Computed values

GaIn3Al2Se6, isolated sheet | PBE+D3(BJ) (remark: doubtful) | IP: 5.70 eV
Bi4SeTe5, neutral Te vacancy (site 2 of 3) in a sheet, 20-atom cell | HSE06+D3(BJ) (remark: doubtful) | IP: 5.05 eV